When the BAs (001)/V$_2$H interface is calculated with r²SCAN with HSE06 band edges (remark: this method failed its lab check), the barrier height Φ$_{Bn}$ is 0.97 eV and the barrier height Φ$_{Bp}$ is 0.79 eV.
We ran r2SCAN on SrAuSn3 (space group Cmmm) and found that its Au quadrupolar coupling constant C$_Q$ (absolute value) is 107 MHz and its highest-frequency Au NQR line is 53.8 MHz.
We ran r2SCAN on La$_3$NiAu (space group C2/m) and found that its EFG V$_{zz}$ (Au) is -19.5 ×10²¹ V/m² and its EFG asymmetry (Au) is 0.59.
When K2Ho2US6 (space group C2/m) is calculated with r²SCAN+rVV10 (remark: 4f levels left out), the DFT+SOC formation energy is -2.073 eV atom⁻¹.
When CsZn2(BO3)Cl2 (space group #155) (at 300 K) is calculated with r2SCAN, the phonon frequency below which 50% of the heat is carried is 47 1/cm.
We ran r2SCAN on Pd$_2$PtZn (space group P4/mmm) and found that its EFG asymmetry (Pd) is 0.57, its EFG V$_{zz}$ (Pt) is -5.58 ×10²¹ V/m² and its EFG asymmetry (Pt) is 0.00.
When CaGeIrO$_6$ (space group P$\bar{3}$1c) is calculated with r²SCAN + spin-orbit coupling, the Ir orbital moment for magnetization along [0.22 0 1] is -0.033 Bohr magnetons, the O orbital moment for magnetization along [0.22 0 1] is 0.014 Bohr magnetons, the Ir orbital moment for magnetization along [1 0 −0.06] is 0.003 Bohr magnetons and the O orbital moment for magnetization along [1 0 −0.06] is 0.011 Bohr magnetons.
When the $\mathrm{N_{O}}$ defect in CaGeO$_3$ wollastonite (2i site at (0.26, 0.32, 0.27), under the growth conditions most favorable for the defect) is calculated with r²SCAN with HSE06 band edges, the E$_f$(q = +2, E$_F$ = E$_{VBM}$) is -0.58 eV.
We ran r²SCAN+rVV10 on the 197Au Mössbauer spectrum of CsK$_4$AuBi$_2$ (space group P6$_3$/mmc) and found that its quadrupolar splitting for Au is -4.95 mm/s, its EFG V$_{zz}$ (Au) is -46.6 ×10²¹ V/m² and its EFG asymmetry (Au) is 0.00.
We ran vdW-DF3-opt2 on Cd$_2$Re$_2$O$_7$ (space group Fd$\bar{3}$m) and found that its m$_{spin}$(Re) is 0.00 Bohr magnetons.
When the 193Ir Mössbauer spectrum of La$_2$IrCu (space group P2$_1$/m) is calculated with r2SCAN, the quadrupolar splitting for Ir is 2.17 mm/s, the EFG V$_{zz}$ (Ir) is 14.1 ×10²¹ V/m² and the EFG asymmetry (Ir) is 0.12.
When AgIn$_6$Sn$_3$ (space group P2$_1$/m) is calculated with r2SCAN, the hull distance is 78 meV per atom.
We ran HSE06 on Ca$_5$SbP$_2$ (space group I4/mcm) and found that its calculated bandgap energy is 0.8 eV.
When CsCoUS$_3$ (space group Cmcm) is calculated with r²SCAN+rVV10, the n(Cs 5p) per atom summed over filled states is 6.0, the Cs 5p-band center vs. E$_F$ (occupied states) is -9.35 eV, the n(Co 3d) per atom summed over filled states is 7.6, the Co 3d-band center vs. E$_F$ (occupied states) is -2.53 eV, the n(U 6d) per atom summed over filled states is 2.5 and the n(U 5f) per atom summed over filled states is 3.0.
We ran r²SCAN+rVV10 on CeSb (space group P4/mmm) and found that its DOS at E$_F$ with SOC is 0.71 per eV per atom.
We ran r²SCAN + spin-orbit coupling on YFePd6 (space group P4/mmm) and found that its orbital magnetic moment of yttrium with spins along c is 0.003 Bohr magnetons, its orbital magnetic moment of iron with spins along c is 0.062 Bohr magnetons and its local orbital moment on Y for spin quantisation along the a axis is 0.000 Bohr magnetons.